Calculated properties

With r2SCAN+rVV10, we obtain for a film of Ni(111) [Fm-3m] on Sr(0001) [P63/mmc] a work of separation W_sep of 2.52 J m⁻², a closest atomic contact across the interface of 2.85 Å and a ΔΦ (Ni relative to Sr) of 2.14 eV.
Calculations on P4/mmm Sr2Nb5O9(001) on P63/mmc Ti2InN(10-10) with r2SCAN+rVV10 yield a work of separation W_sep of 0.973 J m⁻², a closest atomic contact across the interface of 2.05 Å and a ΔΦ (Sr2Nb5O9 relative to Ti2InN) of -0.989 eV.
With HSE06 with r2SCAN's spin-orbit shift, we obtain for 1L-MgI2/1L-In2Se3-tet a calculated energy gap of In2Se3-tet of 1.50 eV and a calculated energy gap of MgI2 of 4.25 eV.
With r2SCAN+rVV10, we obtain for Pnnm FeP2(010) on Fm-3m PbS(111) a work of separation W_sep of 0.406 J m⁻², a closest atomic contact across the interface of 2.88 Å and an interfacial dipole shift of 1.19 eV.
With r2SCAN+rVV10, we obtain for a film of InGaAs2(100) [P-4m2] [zincblende (110)] on GaSb(110) [F-43m] a work of separation W_sep of 1.46 J m⁻², a closest atomic contact across the interface of 2.46 Å and an interfacial dipole shift of 0.174 eV.
With r2SCAN+rVV10 with HSE06 band edges, we obtain for Cmcm CrB(111) on Cc Ga2Se3(010) (remark: this method failed a lab check: a barrier's change between two metals on one substrate) a barrier height ΦBn of 0.695 eV and a barrier height ΦBp of 1.36 eV.
With r2SCAN+rVV10, we obtain for a film of Cr2AlC(0001) [P63/mmc] on SnF4(001) [I4/mmm] (remark: this method failed a lab check: work of separation) a work of separation W_sep of 2.02 J m⁻².
With r2SCAN+rVV10, we obtain for Pnma SrHfO3(101) on Fd-3m Ge(100), fit 3 a work of separation W_sep of 1.02 J m⁻², a closest atomic contact across the interface of 1.91 Å and an interfacial dipole shift of -1.62 eV.